crystal	space group	case	theory	remark	smallest-magnitude principal value of the ¹⁷O hyperfine tensor [MHz]	¹⁷O principal hyperfine coupling constant (middle by magnitude) [MHz]	principal component of A(¹⁷O) with the largest absolute value [MHz]	A$_{iso}$^core(¹⁷O) [MHz]
ordered Hf$_{0.5}$Zr$_{0.5}$O$_{2}$	Pc	N$_\text{O}$-La$_\text{Hf}$ complex, polar orthorhombic phase, Hf and Zr in alternate (001) planes, charge +1, spin 1/2, on the O site with 2 Hf and 2 Zr at a mean 2.19 Å, about C1 symmetry, nucleus: O with 1 N at 1.36 Å, 1 Hf at 2.27 Å and 2 Zr at 2.35 to 2.38 Å, 1.36 Å from the atom with the most spin	HSE06	this charge is never the stable one	13.1	16.6	-104	32.2
HfO2	Pca21	Al on Hf's site next to Sc on Hf's site, charge -1, spin 1/2, about C1 symmetry, nucleus: O with 1 Al at 1.99 Å and 2 Hf at 2.05 to 2.17 Å, 2.32 Å from the atom with the most spin	HSE06	this charge is never the stable one; the electron may be partly the host's own	-10.9	-11.6	-107	26.8
monoclinic O$_{2}$Zr	-	H$_\text{i}$-Mg$_\text{Zr}$ complex, charge 0, spin 1/2, about C1 symmetry, nucleus: O with 2 Zr at 2.08 to 2.12 Å and 1 O at 2.35 Å, with the most spin	HSE06	this charge is never the stable one	65.2	67.0	-265	95.1
alpha-Al$_{2}$O$_{3}$	-	N$_\text{O}$-Ge$_\text{Al}$ complex, charge -1, spin 1/2, about C1 symmetry, nucleus: O with 3 Al at 1.79 to 1.91 Å, 2.39 Å from the atom with the most spin	HSE06	this charge is never the stable one	-68.8	-68.8	-111	10.4